We ran r²SCAN on a neutral indium antisite on the aluminum site in In2Ga3AlAs6 (Pmm2, #25) (48-atom supercell) and found that its calculated width of the largest electronic gap close to E_F is 0.641 eV and its calculated HOMO-LUMO energy gap ΔE_HL is 0.641 eV.